Simulation summary

When a Fe_i center in zinc blende gallium monoarsenide (No. 216) (lowest-energy configuration for each charge state) is calculated with HSE06, the formation enthalpy change ΔHf of the defect (q = +1, EF = E_VBM) at -1.5% hydrostatic volumetric strain is 61 meV, the formation enthalpy change ΔHf of the defect (q = +1, EF = E_VBM) at +1.5% hydrostatic volumetric strain is -57 meV, the ΔEf at -2% biaxial strain in the (001) plane, lowest-energy defect orientation, q = +1, EF = E_VBM is 166 meV, the ΔEf at +2% biaxial strain in the (001) plane, lowest-energy defect orientation, q = +1, EF = E_VBM is 36 meV, the change in defect formation energy at -1% strain under uniaxial stress along [110] for charge state +1, most favorable orientation, Fermi level at the VBM is 78 meV and the change in defect formation energy at +1% strain under uniaxial stress along [110] for charge state +1, most favorable orientation, Fermi level at the VBM is 7 meV.
We ran HSE06 on vanadium (V, which isn't a vacancy) on Si's site in Si2N2O (Cmc21) (in its lowest form at each charge) (remark: the supercell may bias an open shell's anisotropy; not checked against measurements) and found that its formation enthalpy change ΔHf of the defect (q = -1, EF = E_VBM) at -1.5% hydrostatic volumetric strain is 158 meV, its formation enthalpy change ΔHf of the defect (q = -1, EF = E_VBM) at +1.5% hydrostatic volumetric strain is -166 meV, its strain-induced shift in formation energy under -2% in-plane biaxial strain on (001), q = -1, EF = E_VBM is 380 meV, its strain-induced shift in formation energy under +2% in-plane biaxial strain on (001), q = -1, EF = E_VBM is -455 meV, its formation energy change ΔE_form at the VBM for defect charge -1 (uniaxial stress ∥ [100], -1% strain) is 109 meV and its formation energy change ΔE_form at the VBM for defect charge -1 (uniaxial stress ∥ [100], +1% strain) is -120 meV.
We ran HSE06 on Sc on Sn's site in rutile SnO2 (P42/mnm) (in its lowest form at each charge) (remark: not checked against measurements) and found that its formation enthalpy change ΔHf of the defect (q = -1, EF = E_VBM) at -1.5% hydrostatic volumetric strain is 48 meV, its formation enthalpy change ΔHf of the defect (q = -1, EF = E_VBM) at +1.5% hydrostatic volumetric strain is -48 meV, its strain-induced shift in formation energy under -2% in-plane biaxial strain on (001), q = -1, EF = E_VBM is 94 meV, its strain-induced shift in formation energy under +2% in-plane biaxial strain on (001), q = -1, EF = E_VBM is -82 meV, its formation energy change ΔE_form at the VBM for defect charge -1 (uniaxial stress ∥ [100], -1% strain) is 11 meV and its formation energy change ΔE_form at the VBM for defect charge -1 (uniaxial stress ∥ [100], +1% strain) is -8 meV.
We ran HSE06 on Al on Si's site next to Mg on Si's site in beta-Si3N4 (P63/m) (in its lowest form at each charge) (remark: the pair may not be bound; the supercell may bias an open shell's anisotropy; not checked against measurements) and found that its formation enthalpy change ΔHf of the defect (q = -2, EF = E_VBM) at -1.5% hydrostatic volumetric strain is 356 meV, its formation enthalpy change ΔHf of the defect (q = -2, EF = E_VBM) at +1.5% hydrostatic volumetric strain is -357 meV, its strain-induced shift in formation energy under -2% in-plane biaxial strain on (001), q = -2, EF = E_VBM is 640 meV, its strain-induced shift in formation energy under +2% in-plane biaxial strain on (001), q = -2, EF = E_VBM is -744 meV, its change in defect formation energy at -1% strain under uniaxial stress along [100] for charge state -2, most favorable orientation, Fermi level at the VBM is 40 meV and its change in defect formation energy at +1% strain under uniaxial stress along [100] for charge state -2, most favorable orientation, Fermi level at the VBM is -164 meV.
We ran HSE06 on the C_O-W_Hf complex in ordered Hf0.5Zr0.5O2 (No. 7) (ordered phase of the alloy, minimum-energy defect configuration at each q) (remark: not checked against measurements) and found that its formation energy relative to the unstrained crystal at -1.5% hydrostatic volume strain, defect charge 0 is -11 meV, its formation energy relative to the unstrained crystal at +1.5% hydrostatic volume strain, defect charge 0 is 2 meV, its strain-induced shift in formation energy under -2% in-plane biaxial strain on (001), charge state q = 0 is -25 meV, its ΔE^f (q = 0, σ ∥ [100], ε = -1%) is 4 meV and its ΔE^f (q = 0, σ ∥ [100], ε = +1%) is -12 meV.
We ran HSE06 on the Sc_Hf-Ta_Hf complex in HfO2 (hafnium(IV) oxide) (No. 29) (lowest-energy configuration for each charge state) (remark: the supercell may bias an open shell's anisotropy; not checked against measurements) and found that its formation enthalpy change ΔHf of the defect (q = -1, EF = E_VBM) at -1.5% hydrostatic volumetric strain is -9 meV, its formation enthalpy change ΔHf of the defect (q = -1, EF = E_VBM) at +1.5% hydrostatic volumetric strain is 8 meV, its strain-induced shift in formation energy under -2% in-plane biaxial strain on (001), q = -1, EF = E_VBM is -104 meV, its strain-induced shift in formation energy under +2% in-plane biaxial strain on (001), q = -1, EF = E_VBM is 28 meV, its formation energy change ΔE_form at the VBM for defect charge -1 (uniaxial stress ∥ [100], -1% strain) is -43 meV and its formation energy change ΔE_form at the VBM for defect charge -1 (uniaxial stress ∥ [100], +1% strain) is 37 meV.
When the Li_Ga-Zr_Ga complex in beta-gallium sesquioxide (No. 12) (lowest-energy configuration for each charge state) is calculated with HSE06 (remark: the supercell may bias an open shell's anisotropy; not checked against measurements), the formation enthalpy change ΔHf of the defect (q = +1, EF = E_VBM) at -1.5% hydrostatic volumetric strain is 178 meV, the formation enthalpy change ΔHf of the defect (q = +1, EF = E_VBM) at +1.5% hydrostatic volumetric strain is -182 meV, the strain-induced shift in formation energy under -2% in-plane biaxial strain on (001), q = +1, EF = E_VBM is 345 meV, the strain-induced shift in formation energy under +2% in-plane biaxial strain on (001), q = +1, EF = E_VBM is -330 meV, the formation energy change ΔE_form at the VBM for defect charge +1 (uniaxial stress ∥ [100], -1% strain) is 58 meV and the formation energy change ΔE_form at the VBM for defect charge +1 (uniaxial stress ∥ [100], +1% strain) is -58 meV.
We ran HSE06 on the N_O-Y_Zr complex in monoclinic zirconium(IV) oxide (No. 14) (lowest-energy configuration for each charge state) (remark: the supercell may bias an open shell's anisotropy; not checked against measurements) and found that its formation enthalpy change ΔHf of the defect (q = +3, EF = E_VBM) at -1.5% hydrostatic volumetric strain is 234 meV, its formation enthalpy change ΔHf of the defect (q = +3, EF = E_VBM) at +1.5% hydrostatic volumetric strain is -249 meV, its strain-induced shift in formation energy under -2% in-plane biaxial strain on (001), q = +3, EF = E_VBM is -78 meV, its strain-induced shift in formation energy under +2% in-plane biaxial strain on (001), q = +3, EF = E_VBM is -207 meV, its formation energy change ΔE_form at the VBM for defect charge +3 (uniaxial stress ∥ [100], -1% strain) is 34 meV and its formation energy change ΔE_form at the VBM for defect charge +3 (uniaxial stress ∥ [100], +1% strain) is -37 meV.
We ran HSE06 on the Y_La-H_i complex in A-lanthanum sesquioxide (lowest-energy configuration for each charge state) (remark: not checked against measurements) and found that its formation enthalpy change ΔHf of the defect (q = +1, EF = E_VBM) at -1.5% hydrostatic volumetric strain is -8 meV, its formation enthalpy change ΔHf of the defect (q = +1, EF = E_VBM) at +1.5% hydrostatic volumetric strain is 1 meV, its strain-induced shift in formation energy under +2% in-plane biaxial strain on (001), q = +1, EF = E_VBM is 21 meV, its change in defect formation energy at -1% strain under uniaxial stress along [100] for charge state +1, most favorable orientation, Fermi level at the VBM is 10 meV and its change in defect formation energy at +1% strain under uniaxial stress along [100] for charge state +1, most favorable orientation, Fermi level at the VBM is -17 meV.
We ran HSE06 on the Si_C-N_i complex in 4H-carborundum (lowest-energy configuration for each charge state) (remark: not checked against measurements) and found that its formation enthalpy change ΔHf of the defect (q = +1, EF = E_VBM) at -1.5% hydrostatic volumetric strain is 390 meV, its formation enthalpy change ΔHf of the defect (q = +1, EF = E_VBM) at +1.5% hydrostatic volumetric strain is -386 meV, its strain-induced shift in formation energy under -2% in-plane biaxial strain on (001), q = +1, EF = E_VBM is 853 meV, its strain-induced shift in formation energy under +2% in-plane biaxial strain on (001), q = +1, EF = E_VBM is -684 meV, its change in defect formation energy at -1% strain under uniaxial stress along [100] for charge state +1, most favorable orientation, Fermi level at the VBM is 6 meV and its change in defect formation energy at +1% strain under uniaxial stress along [100] for charge state +1, most favorable orientation, Fermi level at the VBM is -232 meV.
When Nb on In's site in zinc-blende InP (F-43m) (in its lowest form at each charge) is calculated with HSE06, the formation enthalpy change ΔHf of the defect (q = +2, EF = E_VBM) at -1.5% hydrostatic volumetric strain is 4 meV, the formation enthalpy change ΔHf of the defect (q = +2, EF = E_VBM) at +1.5% hydrostatic volumetric strain is -4 meV, the ΔEf at -2% biaxial strain in the (001) plane, lowest-energy defect orientation, q = +2, EF = E_VBM is 134 meV, the ΔEf at +2% biaxial strain in the (001) plane, lowest-energy defect orientation, q = +2, EF = E_VBM is 234 meV, the change in defect formation energy at -1% strain under uniaxial stress along [110] for charge state +2, most favorable orientation, Fermi level at the VBM is 101 meV and the change in defect formation energy at +1% strain under uniaxial stress along [110] for charge state +2, most favorable orientation, Fermi level at the VBM is 61 meV.
We ran HSE06 on N on O's site next to N on O's site in MgO (Fm-3m) (in its lowest form at each charge) (remark: the supercell may bias an open shell's anisotropy; not checked against measurements) and found that its formation enthalpy change ΔHf of the defect (q = -1, EF = E_VBM) at -1.5% hydrostatic volumetric strain is 112 meV, its formation enthalpy change ΔHf of the defect (q = -1, EF = E_VBM) at +1.5% hydrostatic volumetric strain is -110 meV, its ΔEf at -2% biaxial strain in the (001) plane, lowest-energy defect orientation, q = -1, EF = E_VBM is 116 meV, its ΔEf at +2% biaxial strain in the (001) plane, lowest-energy defect orientation, q = -1, EF = E_VBM is -238 meV, its change in defect formation energy at -1% strain under uniaxial stress along [110] for charge state -1, most favorable orientation, Fermi level at the VBM is -39 meV and its change in defect formation energy at +1% strain under uniaxial stress along [110] for charge state -1, most favorable orientation, Fermi level at the VBM is -129 meV.
When a Nb_Ge center in diamond-cubic germanium (lowest-energy configuration for each charge state) is calculated with HSE06, the formation enthalpy change ΔHf of the defect (q = -1, EF = E_VBM) at -1.5% hydrostatic volumetric strain is 73 meV, the formation enthalpy change ΔHf of the defect (q = -1, EF = E_VBM) at +1.5% hydrostatic volumetric strain is -71 meV, the ΔEf at -2% biaxial strain in the (001) plane, lowest-energy defect orientation, q = -1, EF = E_VBM is 3 meV, the ΔEf at +2% biaxial strain in the (001) plane, lowest-energy defect orientation, q = -1, EF = E_VBM is -317 meV, the change in defect formation energy at -1% strain under uniaxial stress along [110] for charge state -1, most favorable orientation, Fermi level at the VBM is -41 meV and the change in defect formation energy at +1% strain under uniaxial stress along [110] for charge state -1, most favorable orientation, Fermi level at the VBM is -77 meV.
When Se on Si's site next to Sn on Si's site in diamond cubic Si (Fd-3m) (in its lowest form at each charge) is calculated with HSE06, the formation enthalpy change ΔHf of the defect (q = +2, EF = E_VBM) at -1.5% hydrostatic volumetric strain is 156 meV, the formation enthalpy change ΔHf of the defect (q = +2, EF = E_VBM) at +1.5% hydrostatic volumetric strain is -153 meV, the ΔEf at -2% biaxial strain in the (001) plane, lowest-energy defect orientation, q = +2, EF = E_VBM is 441 meV, the ΔEf at +2% biaxial strain in the (001) plane, lowest-energy defect orientation, q = +2, EF = E_VBM is 69 meV, the change in defect formation energy at -1% strain under uniaxial stress along [110] for charge state +2, most favorable orientation, Fermi level at the VBM is 203 meV and the change in defect formation energy at +1% strain under uniaxial stress along [110] for charge state +2, most favorable orientation, Fermi level at the VBM is 14 meV.
When the C_O-Ga_In complex in bixbyite diindium trioxide (No. 206) (lowest-energy configuration for each charge state) is calculated with HSE06 (remark: not checked against measurements), the formation enthalpy change ΔHf of the defect (q = +4, EF = E_VBM) at -1.5% hydrostatic volumetric strain is 277 meV, the formation enthalpy change ΔHf of the defect (q = +4, EF = E_VBM) at +1.5% hydrostatic volumetric strain is -282 meV, the ΔEf at -2% biaxial strain in the (001) plane, lowest-energy defect orientation, q = +4, EF = E_VBM is 234 meV, the ΔEf at +2% biaxial strain in the (001) plane, lowest-energy defect orientation, q = +4, EF = E_VBM is -427 meV, the change in defect formation energy at -1% strain under uniaxial stress along [110] for charge state +4, most favorable orientation, Fermi level at the VBM is 4 meV and the change in defect formation energy at +1% strain under uniaxial stress along [110] for charge state +4, most favorable orientation, Fermi level at the VBM is -112 meV.
When the F_O-F_O complex in hexagonal germanium(IV) oxide (lowest-energy configuration for each charge state) is calculated with HSE06 (remark: not checked against measurements), the formation energy relative to the unstrained crystal at -1.5% hydrostatic volume strain, defect charge 0 is 22 meV, the formation energy relative to the unstrained crystal at +1.5% hydrostatic volume strain, defect charge 0 is -22 meV, the strain-induced shift in formation energy under -2% in-plane biaxial strain on (001), charge state q = 0 is 91 meV, the strain-induced shift in formation energy under +2% in-plane biaxial strain on (001), charge state q = 0 is -82 meV, the ΔE_form (-1% strain, uniaxial stress ∥ [100], q = 0, most stable orientation) is -2 meV and the ΔE_form (+1% strain, uniaxial stress ∥ [100], q = 0, most stable orientation) is -28 meV.
When the Be_C-Mg_C complex in diamond (carbon) (lowest-energy configuration for each charge state) is calculated with HSE06, the formation enthalpy change ΔHf of the defect (q = -1, EF = E_VBM) at -1.5% hydrostatic volumetric strain is 472 meV, the formation enthalpy change ΔHf of the defect (q = -1, EF = E_VBM) at +1.5% hydrostatic volumetric strain is -470 meV, the ΔEf at -2% biaxial strain in the (001) plane, lowest-energy defect orientation, q = -1, EF = E_VBM is 804 meV, the ΔEf at +2% biaxial strain in the (001) plane, lowest-energy defect orientation, q = -1, EF = E_VBM is -1482 meV, the change in defect formation energy at -1% strain under uniaxial stress along [110] for charge state -1, most favorable orientation, Fermi level at the VBM is 152 meV and the change in defect formation energy at +1% strain under uniaxial stress along [110] for charge state -1, most favorable orientation, Fermi level at the VBM is -451 meV.
We ran HSE06 on Cd on Ga's site next to interstitial Ga in wurtzite GaN (P63mc) (in its lowest form at each charge) (remark: not checked against measurements) and found that its formation enthalpy change ΔHf of the defect (q = +2, EF = E_VBM) at -1.5% hydrostatic volumetric strain is 399 meV, its formation enthalpy change ΔHf of the defect (q = +2, EF = E_VBM) at +1.5% hydrostatic volumetric strain is -386 meV, its strain-induced shift in formation energy under -2% in-plane biaxial strain on (001), q = +2, EF = E_VBM is 784 meV, its strain-induced shift in formation energy under +2% in-plane biaxial strain on (001), q = +2, EF = E_VBM is -494 meV, its change in defect formation energy at -1% strain under uniaxial stress along [100] for charge state +2, most favorable orientation, Fermi level at the VBM is 193 meV and its change in defect formation energy at +1% strain under uniaxial stress along [100] for charge state +2, most favorable orientation, Fermi level at the VBM is -67 meV.
We ran HSE06 on Y on Zr's site next to Y on Zr's site in ZrSiO4 (I41/amd) (in its lowest form at each charge) (remark: the pair may not be bound; not checked against measurements) and found that its formation enthalpy change ΔHf of the defect (q = -2, EF = E_VBM) at -1.5% hydrostatic volumetric strain is 377 meV, its formation enthalpy change ΔHf of the defect (q = -2, EF = E_VBM) at +1.5% hydrostatic volumetric strain is -375 meV, its strain-induced shift in formation energy under -2% in-plane biaxial strain on (001), q = -2, EF = E_VBM is 653 meV, its strain-induced shift in formation energy under +2% in-plane biaxial strain on (001), q = -2, EF = E_VBM is -598 meV, its change in defect formation energy at -1% strain under uniaxial stress along [100] for charge state -2, most favorable orientation, Fermi level at the VBM is 151 meV and its change in defect formation energy at +1% strain under uniaxial stress along [100] for charge state -2, most favorable orientation, Fermi level at the VBM is -146 meV.
When the S_N-V_Al complex in wurtzite aluminium nitride (No. 186) (lowest-energy configuration for each charge state) is calculated with HSE06 (remark: not checked against measurements), the formation enthalpy change ΔHf of the defect (q = -2, EF = E_VBM) at -1.5% hydrostatic volumetric strain is 228 meV, the formation enthalpy change ΔHf of the defect (q = -2, EF = E_VBM) at +1.5% hydrostatic volumetric strain is -239 meV, the strain-induced shift in formation energy under -2% in-plane biaxial strain on (001), q = -2, EF = E_VBM is 852 meV, the strain-induced shift in formation energy under +2% in-plane biaxial strain on (001), q = -2, EF = E_VBM is -978 meV, the change in defect formation energy at -1% strain under uniaxial stress along [100] for charge state -2, most favorable orientation, Fermi level at the VBM is 159 meV and the change in defect formation energy at +1% strain under uniaxial stress along [100] for charge state -2, most favorable orientation, Fermi level at the VBM is -190 meV.
When a Cu_Al center in zinc blende aluminium arsenide (lowest-energy configuration for each charge state) is calculated with HSE06 (remark: not checked against measurements), the formation enthalpy change ΔHf of the defect (q = -2, EF = E_VBM) at -1.5% hydrostatic volumetric strain is -10 meV, the formation enthalpy change ΔHf of the defect (q = -2, EF = E_VBM) at +1.5% hydrostatic volumetric strain is 6 meV, the ΔEf at -2% biaxial strain in the (001) plane, lowest-energy defect orientation, q = -2, EF = E_VBM is -172 meV, the ΔEf at +2% biaxial strain in the (001) plane, lowest-energy defect orientation, q = -2, EF = E_VBM is -253 meV, the change in defect formation energy at -1% strain under uniaxial stress along [110] for charge state -2, most favorable orientation, Fermi level at the VBM is -128 meV and the change in defect formation energy at +1% strain under uniaxial stress along [110] for charge state -2, most favorable orientation, Fermi level at the VBM is -61 meV.
When the Al_Si-V_O complex in zircon-type hafnium(IV) silicate (lowest-energy configuration for each charge state) is calculated with HSE06 (remark: the supercell may bias an open shell's anisotropy; not checked against measurements), the formation energy relative to the unstrained crystal at -1.5% hydrostatic volume strain, defect charge 0 is 28 meV, the formation energy relative to the unstrained crystal at +1.5% hydrostatic volume strain, defect charge 0 is -40 meV, the strain-induced shift in formation energy under -2% in-plane biaxial strain on (001), charge state q = 0 is -45 meV, the strain-induced shift in formation energy under +2% in-plane biaxial strain on (001), charge state q = 0 is -12 meV, the ΔE_form (-1% strain, uniaxial stress ∥ [100], q = 0, most stable orientation) is -11 meV and the ΔE_form (+1% strain, uniaxial stress ∥ [100], q = 0, most stable orientation) is -10 meV.
When a vacancy of Ca next to interstitial F in CaF2 (Fm-3m) (in its lowest form at each charge) is calculated with HSE06 (remark: the supercell may bias an open shell's anisotropy; not checked against measurements), the formation enthalpy change ΔHf of the defect (q = -2, EF = E_VBM) at -1.5% hydrostatic volumetric strain is 175 meV, the formation enthalpy change ΔHf of the defect (q = -2, EF = E_VBM) at +1.5% hydrostatic volumetric strain is -181 meV, the ΔEf at -2% biaxial strain in the (001) plane, lowest-energy defect orientation, q = -2, EF = E_VBM is 186 meV, the ΔEf at +2% biaxial strain in the (001) plane, lowest-energy defect orientation, q = -2, EF = E_VBM is -617 meV, the change in defect formation energy at -1% strain under uniaxial stress along [110] for charge state -2, most favorable orientation, Fermi level at the VBM is 11 meV and the change in defect formation energy at +1% strain under uniaxial stress along [110] for charge state -2, most favorable orientation, Fermi level at the VBM is -94 meV.
We ran HSE06 on the Hf_Al-N_O complex in α-aluminum(III) oxide (No. 167) (lowest-energy configuration for each charge state) (remark: not checked against measurements) and found that its formation energy relative to the unstrained crystal at -1.5% hydrostatic volume strain, defect charge 0 is 302 meV, its formation energy relative to the unstrained crystal at +1.5% hydrostatic volume strain, defect charge 0 is -292 meV, its strain-induced shift in formation energy under -2% in-plane biaxial strain on (001), charge state q = 0 is 713 meV, its strain-induced shift in formation energy under +2% in-plane biaxial strain on (001), charge state q = 0 is -659 meV, its ΔE_form (-1% strain, uniaxial stress ∥ [100], q = 0, most stable orientation) is 112 meV and its ΔE_form (+1% strain, uniaxial stress ∥ [100], q = 0, most stable orientation) is -125 meV.